DFT results

1. monoclinic VCuSi (space group P21/c): r2SCAN (remark: the magnetic order is undecided) net spin moment 0.04 μB/atom
2. RuO3 (space group P21212): r2SCAN+rVV10 net spin moment 0.00 μB/atom